Calculations on the (20-1) surface of TlTi5Se8 in C2/m (terminated by half a plane of Tl over Se) with r2SCAN yield a mean in-plane tensile surface stress of 0.1 N/m.
With r2SCAN, we obtain for the (101) surface of Mg7In in I4/mmm (terminated by half a plane of In over Mg) a mean in-plane tensile surface stress of 0.3 N/m.
With r2SCAN, we obtain for the (001) surface of Sc5SbS4 in Immm (ending in half a plane of ScSb over S) a mean in-plane tensile surface stress of 2.1 N/m.
Calculations on the (0001) surface of La2YMg6 in P6/mmm (ending in half a plane of La2Y over 6 Mg) with r2SCAN yield a mean in-plane tensile surface stress of 0.6 N/m.
Calculations on the (01-111) surface of NiPtF2 in R-3m (terminated by half a plane of Pt over F) with r2SCAN+rVV10 yield a mean in-plane tensile surface stress of -1.0 N/m.
Calculations on the (110) surface of Li2PtSb in F-43m (ending in Li2PtSb over Li2PtSb) with r2SCAN yield a mean in-plane tensile surface stress of 0.3 N/m.
With r2SCAN, we obtain for the (211) surface of Ba in Im-3m (terminated by half a plane of Ba over Ba) a mean in-plane tensile surface stress of 0.0 N/m.
Calculations on the (010) surface of Ba2SnS4 in P2_1/c (terminated by S over S) with r2SCAN+rVV10 yield a mean in-plane tensile surface stress of 0.6 N/m.
With r2SCAN, we obtain for the (10-12) surface of ErZnAl in P6_3/mmc (terminated by ZnAl over 2 Er) a mean in-plane tensile surface stress of 0.6 N/m.
Calculations on the (001) surface of Sr2Cu2CoO2S2 in I4/mmm (terminated by half a plane of Cu over S) with r2SCAN yield a mean in-plane tensile surface stress of -1.0 N/m.
With r2SCAN+rVV10, we obtain for the (001) surface of CsAg3Se2 in C2/m (terminated by Cs over Se) a mean in-plane tensile surface stress of 0.2 N/m.
With r2SCAN, we obtain for the (001) surface of orthorhombic KCdF3 (terminated by 2 F over F) a mean in-plane tensile surface stress of 0.5 N/m.